DFT results

r2SCAN+rVV10 gives the (010) surface of MgCdO2 [Pmmn] (9.0 Å film) a surface formation energy of 0.99 J/m2.
PBEsol gives CrNi3Mo4B4 [Aem2] an E_form of -0.27 eV atom⁻¹.
LDA predicts that NiAgIn₂ [Imm2] has a density of states within about 0.2 eV of the Fermi energy of 0.445 states/eV per atom and an average Fermi velocity of 7.280 10⁵ m/s.
r2SCAN gives a Sn dopant on a Ni site in Ti₃NiS₆ [P3̄1c] (1-in-4 replacement) a lattice constant a of 5.898 Å, a unit cell dimension c of 11.97 Å, an average distance from the impurity site to the 6 nearest atoms of 2.847 Å and a change in average atomic volume of 6.579 %.
HSE06 gives a neutral B interstitial in WRh₇ [Fm3̄m] (32-site supercell) a density of states within about 0.4 eV of the Fermi energy of 0.670 states/eV per atom.
WC gives ordered Sn₀.₂₅Ge₀.₇₅ [P2/m] a theoretical band gap of 0.00 eV.
rev-vdW-DF2 predicts that HfTiSi [P4/nmm] (remark: doubtful: it includes the strain energy of another functional's geometry) has an E_form of -0.74 eV atom⁻¹.
PET-MAD-S 1.6 (machine-learned potential) gives Cs₂IBr₃F₂ [I4mm] a modulus of rigidity (Hill average) of 3.86 GPa, a Young's modulus (Voigt–Reuss–Hill average) of 10.67 GPa, a highest Γ-point phonon frequency of the simulation cell of 302.8 cm-1, an E_mix (ref. CsI₂F and CsBr₂F, both P4/mmm) of -24.20 meV per atom and a Poisson's ratio from the Hill-averaged bulk and shear moduli of 0.384.
PET-MAD-S 1.6 (machine-learned potential) predicts that CaMgCu [P2₁/c] has a min. optical phonon freq. at Γ (imag. as negative) of 77.02 cm-1.
r2SCAN gives a Hf dopant on an Y site in orthorhombic perovskite YGaO₃ (1-in-8 replacement) a lattice constant a of 5.574 Å, a b lattice parameter of 7.585 Å, a unit cell dimension c of 5.241 Å, an average distance from the impurity site to the 8 nearest atoms of 2.304 Å and a change in average atomic volume of 0.946 %.
r2SCAN+SOC predicts that In substituting for Cd in Cu2CdO4 [I41/a] (1 in 4) has a substitutional energy of -1.61 eV.
HLE17 predicts that a TaW₂Mo(110) slab [F4̄3m] (thickness t = 9.0 Å) has a work function Φ of 4.97 eV.
AM05 gives the (101) surface of NiAuIn4 [P4/mmm] (3.7 Å film) a theoretical band gap of 0.00 eV.
r2SCAN predicts that a Ga dopant on a Si site in ordered Ge₀.₈Si₀.₂ [C2/m] (16.7% Ga-doped) has a lattice constant a of 13.20 Å, a b lattice parameter of 3.980 Å, a unit cell dimension c of 9.740 Å, an average distance from the impurity site to the 4 nearest atoms of 2.424 Å and a change in average atomic volume of 0.465 %.
PET-MAD-S 1.6 (machine-learned potential) predicts that CsKTl₂Se₄ [I422] has an atomic volume of 32.6 Å³/atom.
r2SCAN+rVV10 predicts that CrRh₂ [Cmcm] has a density of states within about 0.2 eV of the Fermi energy of 0.859 states/eV per atom.
PBEsol predicts that the (100) surface of MnB [Cmcm] (7.3 Å film) has a density of states within about 0.2 eV of the Fermi energy of 0.708 states/eV per atom, a spin polarisation near the Fermi level of 4.58 % and a largest atomic spin magnetic moment of 2.476 μ_B.
PET-OMat-S (machine-learned potential) gives Mn₂Fe₃Co₆Ge [Immm] a modulus of rigidity (Hill average) of 87.03 GPa, a Young's modulus (Voigt–Reuss–Hill average) of 223.8 GPa, a highest Γ-point phonon frequency of the simulation cell of 288.5 cm-1, an E_mix (ref. Mn₅Co₆Ge and Fe₅Co₆Ge, both Immm) of -4.879 meV per atom, a Poisson's ratio from the Hill-averaged bulk and shear moduli of 0.286 and a polycrystalline P-wave velocity of 5.915 km s⁻¹.
HSE06 predicts that a Pd dopant on a Ru site in Ru₂B₃ [P6₃/mmc] (3.57% Pd-doped) has a density of states within about 0.4 eV of the Fermi energy of 0.147 states/eV per atom.
optPBE-vdW gives the (010) surface of La2NiTiO6 [P21/c] (11.1 Å film) (remark: doubtful) a largest atomic spin magnetic moment of 1.512 μ_B.
PBEsol predicts that a BaAu₂Sn(101̄0) slab [R3̄m] (thickness t = 8.2 Å) has a density of states within about 0.2 eV of the Fermi energy of 0.376 states/eV per atom.
LDA predicts that a Sc₃Zr(112̄0) slab [P6̄m2] (thickness t = 6.5 Å) has a work function Φ of 3.20 eV.
HSE06 gives the (100) surface of Rb3AuSn4 [Pmmn] (17.7 Å film) a conduction band minimum below the vacuum level of 2.71 eV.
HSE06+D3(BJ) gives a Fe dopant on a Ga site in hexagonal GaTe [P6₃/mmc] (1-in-16 replacement) a density of states within about 0.4 eV of the Fermi energy of 0.054 states/eV per atom, a spin polarisation near the Fermi level of -70.01 %, a net spin magnetization integrated over the cell of 4.955 μ_B and a largest atomic spin magnetic moment of 3.609 μ_B.